Computed values

r²SCAN gives Sn on Hf's site next to a vacancy of O in monoclinic HfO2 in P21/c an E_bind (> 0 is attractive) for (Sn_Hf–V_O)^2+ formed from Sn_Hf^0 + V_O^2+ of 0.36 eV, an E_bind (> 0 is attractive) for (Sn_Hf–V_O)^0 formed from Sn_Hf^0 + V_O^0 of 2.02 eV, an E_bind (> 0 is attractive) for (Sn_Hf–V_O)^1- formed from Sn_Hf^1- + V_O^0 of 2.10 eV and an E_bind (> 0 is attractive) for (Sn_Hf–V_O)^2- formed from Sn_Hf^2- + V_O^0 of 1.39 eV.